Calculated properties

r²SCAN+D3(BJ) predicts that ordered ZrSe$_{1.5}$Te$_{0.5}$ (C2/m, No. 12) (remark: doubtful: the gap is so narrow that the bands may be crossed or inverted) has a theoretical band gap of 0.11 eV.